Relaxed structures from a DFT study of (CH3)3CNH2 adsorbed on Pt(111)

They can include metastable forms and reference structures, such as a clean host or a free molecule. Learned potentials proposed many of the starting structures, and made any amorphous part.

A slab (C4H11NPt76), relaxed in rev-vdW-DF2 with the first 38 atoms held:
92
Lattice="12.1874 0 0 -6.0937 10.5546 0 0 0 25" pbc="T T F"
Pt 0 0 6
Pt 4.811 0.555 6
Pt 9.622 1.111 6
Pt 2.245 1.667 6
Pt 7.056 2.222 6
Pt -0.321 2.777 6
Pt 4.49 3.333 6
Pt 9.301 3.889 6
Pt 1.924 4.444 6
Pt 6.735 5 6
Pt -0.641 5.555 6
Pt 4.169 6.111 6
Pt -3.207 6.666 6
Pt 1.604 7.222 6
Pt 6.414 7.777 6
Pt -0.962 8.333 6
Pt 3.849 8.888 6
Pt -3.528 9.444 6
Pt 1.283 9.999 6
Pt 3.207 0.37 8.283
Pt 8.018 0.926 8.283
Pt 0.641 1.481 8.283
Pt 5.452 2.037 8.283
Pt 10.263 2.592 8.283
Pt 2.886 3.148 8.283
Pt 7.697 3.703 8.283
Pt 0.321 4.259 8.283
Pt 5.132 4.814 8.283
Pt -2.245 5.37 8.283
Pt 2.566 5.925 8.283
Pt 7.377 6.481 8.283
Pt 0 7.036 8.283
Pt 4.811 7.592 8.283
Pt -2.566 8.147 8.283
Pt 2.245 8.703 8.283
Pt -5.132 9.258 8.283
Pt -0.321 9.814 8.283
Pt 4.49 10.369 8.283
Pt 1.61 0.183 10.54
Pt 6.425 0.741 10.541
Pt 3.854 1.854 10.535
Pt 8.671 2.405 10.541
Pt 6.106 3.517 10.541
Pt 3.535 4.624 10.536
Pt 8.35 5.185 10.534
Pt 0.968 5.742 10.54
Pt 5.784 6.293 10.54
Pt -1.599 6.851 10.536
Pt 3.216 7.402 10.544
Pt -4.162 7.962 10.543
Pt 0.647 8.518 10.542
Pt 5.459 9.07 10.537
Pt -1.918 9.63 10.542
Pt 2.898 10.178 10.534
Pt 11.24 1.306 10.572
Pt 1.263 2.96 10.59
Pt -1.266 4.062 10.576
Pt 4.841 0.56 12.836
Pt 9.621 1.102 12.821
Pt 2.301 1.659 12.824
Pt 7.075 2.231 12.841
Pt 4.524 3.343 12.838
Pt 9.294 3.907 12.825
Pt 1.975 4.478 12.821
Pt 6.754 5.012 12.839
Pt -0.628 5.593 12.827
Pt 4.201 6.124 12.837
Pt -3.189 6.676 12.839
Pt 1.626 7.239 12.838
Pt 6.436 7.78 12.839
Pt -0.942 8.348 12.839
Pt 3.868 8.895 12.839
Pt -3.504 9.444 12.839
Pt 1.301 10.008 12.836
Pt -6.071 10.535 12.828
Pt -0.274 2.791 12.979
N -0.627 2.733 15.09
H 2 1.842 15.201
H 11.081 1.827 15.198
H -1.357 3.453 15.198
H 1.643 4.342 15.196
H 0.921 0.772 16.137
C 1.4 1.763 16.129
C 1.032 4.259 16.116
H 0.285 5.069 16.097
C 0.375 2.887 16.21
H 2.091 1.825 16.982
H 1.697 4.415 16.976
C -0.436 2.775 17.513
H -0.939 1.798 17.584
H -1.197 3.568 17.576
H 0.233 2.876 18.379
